DFT results

r2SCAN gives InPd<sub>2</sub>Pu<sub>2</sub> [P4/mbm, no. 127] (remark: not the ground state) an electronic density of states near the Fermi level (within about 0.2 eV) of 1.135 states/eV per atom, a near-E<sub>F</sub> spin polarization of 49.87 % and a largest local spin magnetic moment μ<sub>spin</sub> of 5.146 μB.
HSE06+D3(BJ) predicts that a neutral W-on-Nb antisite (site 2 of 2) in NbWS4 [R3m] (36-atom cell) has an electronic density of states near the Fermi level (within about 0.4 eV) of 0.276 states/eV per atom.
PBEsol+DMFT predicts that Ag<sub>Ge</sub> in L12 Fe<sub>3</sub>Ge (with 12.5% silver) has a maximum long-time d-shell magnetic moment in the paramagnetic phase of 1.585 μB and a largest instantaneous d-shell magnetic moment of 2.228 μB.
r2SCAN+D3(BJ) predicts that AlGa<sub>2</sub>In<sub>2</sub>Sb<sub>5</sub> [I-4m2, no. 119] has a directional harmonic mean hole mass ⟨1/m<sub>h</sub>*⟩⁻¹ of 0.073 m0.
TM gives VCsAsPS<sub>7</sub> [P1, no. 1] a net magnetization of 0.18 μB per atom.
PBEsol gives an InBi<sub>3</sub>S<sub>6</sub>(010) slab [P2<sub>1</sub>/m, no. 11] (slab thickness = 6.0 Å) a mean nearest-neighbour distance of 2.547 Å, a z<sub>max</sub> − z<sub>min</sub> of the slab's atomic positions of 6.566 Å and a closest atom–atom distance of 2.354 Å.
EAM (force field) gives Pd<sub>2</sub>Pt<sub>7</sub>NiCo<sub>2</sub> [I4mm, no. 107] an arithmetic mean of the Voigt and Reuss shear moduli of 68.11 GPa, a Hill-averaged Young's modulus of 187.6 GPa, a highest Γ-point phonon frequency of the simulation cell of 235.9 cm-1, a ν (Hill average) of 0.377, a longitudinal acoustic velocity (polycrystalline average) of 4.439 km s⁻¹ and a transverse sound velocity v<sub>t</sub> of the polycrystalline aggregate of 1.973 km s⁻¹.
PET-OMAD-S (machine-learned potential) gives Lu<sub>4</sub>Te<sub>2</sub>SeS [P2/m, no. 10] a heat of formation of -1.41 eV atom⁻¹.
HSE06 gives Ge<sub>Si</sub> in WSi [P4/nmm, no. 129] (1 out of 16) a substitutional energy of 0.78 eV.
PBEsol predicts that Al<sub>Zn</sub> in Zn<sub>2</sub>BaB<sub>2</sub>O<sub>6</sub> [P-1, no. 2] (1 out of 6) has a total spin magnetic moment of the cell of 1 μB and a largest local spin magnetic moment μ<sub>spin</sub> of 0.100 μB.
rMS-RPBEl gives a film with its surfaces parallel to the (110) planes of AlInPd<sub>2</sub> (~9 Å thick, outermost Al replaced by Ga) a calculated energy gap of 0.00 eV.
r2SCAN+rVV10 gives P<sub>N</sub> (next to 2 Hf and 4 Y) in HfY<sub>4</sub>N<sub>5</sub> [I4/m, no. 87] (1 out of 15) an electronic density of states near the Fermi level (within about 0.4 eV) of 0.140 states/eV per atom.
r2SCAN gives Y<sub>Nb</sub> in B-niobium pentoxide [C2/c, no. 15] (1 out of 8) an a-axis length of 12.93 Å, a lattice constant b of 4.947 Å, a lattice constant c of 5.711 Å, an average of the 6 shortest interatomic distances from the doping site of 2.237 Å and a relative change in mean atomic volume of 3.976 %.
HSE06 gives the (110) surface of Li2PtAl [F-43m] (12.7 Å film) (remark: doubtful: it includes the strain energy of another functional's geometry) a surface energy γ of 1.11 J/m2.
MS2 gives Ag8PdZnAl2 [I4mm] (far pair) an electronic density of states near the Fermi level (within about 0.4 eV) of 0.308 states/eV per atom.
optB88-vdW predicts that a sheet of HfZr4Se10 [C2/m] (1 layer) has an IP of 5.88 eV.
SCAN+rVV10 predicts that Sn<sub>3</sub>Rh<sub>4</sub>Sr<sub>2</sub>Sb [P-4m2, no. 115] has an electronic density of states near the Fermi level (within about 0.4 eV) of 0.534 states/eV per atom.
HISS predicts that zirconium germanate [P4/nbm, no. 125] (remark: doubtful: the cell and its end members may not have kept one structure) has a mixing enthalpy with respect to Pbcn GeO<sub>2</sub> and Pbcn ZrO<sub>2</sub> of -22.36 meV/atom.
r2SCAN predicts that H<sub>i</sub><sup>0</sup> in Pd<sub>6</sub>Ba<sub>2</sub>BAs [C2/m, no. 12] (30-atom supercell, elemental reference states) has a defect formation energy of 0.01 eV.
PBEsol predicts that SnMn<sub>3</sub> [P6<sub>3</sub>/mmc, no. 194] has a net magnetization of 1.24 μB per atom.
PBEsol predicts that Ag<sub>Sr</sub> (4-fold site) in strontium hafnate [Cmcm, no. 63] (1 out of 8) has a substitutional energy of 7.40 eV.
PBEsol gives Cu2I4BrCl [Pm] a compression modulus of 18 GPa.
HSEsol gives the (11-20) surface of MnRh3Ga2 [P-3m1] (4.2 Å film) a calculated energy gap of 0.00 eV.
PBEsol predicts that an Al<sub>4</sub>Mo(100) slab [I4/m, no. 87] (slab thickness = 13.1 Å) has an electronic density of states near the Fermi level (within about 0.2 eV) of 0.539 states/eV per atom.